Task: estimate the PET-OMat-S (machine-learned potential) result for monoclinic LiAgGeS₃ (No. 4) (+1% (001) biaxial strain).
Answer: cell volume per atom 22 Å^3/atom